DFT-PBE run on PbAs2S4 [No. 62], (010)-plane biaxial strain: -0.75% finished: energy relative to the unstrained structure = 0.416 meV atom⁻¹, average in-plane stress (tensile positive) = -0.280 GPa
RPBE+U run on Ta2ZrTiO8 [No. 25] (remark: doubtful) finished: density of states within about 0.4 eV of the Fermi energy = 0.330 states/eV per atom, spin polarization around the Fermi energy = -0.28 %
PBE0@PBE run on ordered Ga0.5Al0.5N [No. 8] finished: calculated smallest direct gap = 5.011 eV
DFT (r2SCAN) run on Ba3HfZr2O9 [No. 123] finished: formation energy per atom = -3.7 eV per atom